Ti(NH3)(a) → Ti(NH2)(a) + H(a) on TiN(100)-N/Ti
functional: rev-vdW-DF2
remark: the barrier may be too low, as DFT didn't follow the whole path
nitrogen-hydrogen distance in the activated complex (bond being broken): 1.36 angstrom
absolute value of the transition-state imaginary frequency, frozen slab: 1209 cm-1
transition-state net Bader charge of the adsorbate: 0.40 e
zero-point vibrational energy correction to the forward reaction barrier: -0.18 eV

amorphous TiO2 with 4.1 OH per nm², reaction [C4H10O3P]H* + HfCl4 → [C4H10O3P]HfCl3* + HCl at a full inhibitor layer of butylphosphonic acid (bound by BuPO3H2 + OH* → PC4H10O3* + H2O; 3.4 per nm²), less one molecule per cell,, 1.46 nm² cell
functional: rev-vdW-DF2//r²SCAN+rVV10
remark: not checked against measurements; one patch of a glass that a learned potential made; the reference layer relaxed to a lower form
adsorbed-product state energy with respect to the isolated reactants: -0.64 eV

bare W(110), ordered monolayer of the carboxylic acid C7H6O2 (R-COOH → RCOO* + ½ H2, R = phenyl), 4.72 molecules per nm², 2 per cell
functional: r²SCAN+rVV10 on rev-vdW-DF2 geometries
remark: this kind of calculation missed its lab check; such changes were mostly too negative
work-function modification Δϕ due to the coating: -2.18 eV

gas-phase reaction Ru(C2H5)Cp(CO)2 → Ru(C2H5)(CO)2 + Cp
functional: a collision-limit estimate on ωB97M-V//PBE0-D3(BJ) with Lindemann falloff
remark: not checked against measurements; unsure, as CCSD(T) disagrees
upper bound on the rate constant as log10(k/s⁻¹), 300 °C, 100 Pa N2: -13.0

BuPO3H2 adsorbed on α-cristobalite SiO2(101) with 4.9 single silanols per nm², coverage 0.61 per nm², intact
functional: rev-vdW-DF2//r²SCAN+rVV10
remark: the same calculation in r2SCAN+rVV10 missed its lab check
adsorption energy E_ads (negative = exothermic): -1.30 eV

Si (silicon), interstitial Ta, charge +1, spin 1, about C3v symmetry, nucleus: Si with 4 Si at 2.33 to 2.46 Å and 1 Ta at 2.44 Å, 2.44 Å from the atom with the most spin
functional: DFT-HSE06
remark: the ground state is unsure; sensitive to the k-mesh; the isotropic part lacks core polarization
isotropic HFCC of ²⁹Si: 10.2 MHz
anisotropic ²⁹Si hyperfine constant b (A∥ = a + 2b): -0.06 MHz

Ti(NMe2)4 adsorbed on bare Ru(0001), coverage 0.99 × 10¹⁴ cm⁻², molecular state
functional: vdW-DF2
min. d(N–Ru), adsorbate N to surface Ru: 2.28 angstrom

Mo(CH3)Cl(a) → MoCl(a) + CH3(a) on the molybdenum (321) surface
functional: rev-vdW-DF2
remark: this method missed its lab check
activation barrier relative to the adsorbed reactant: 0.21 eV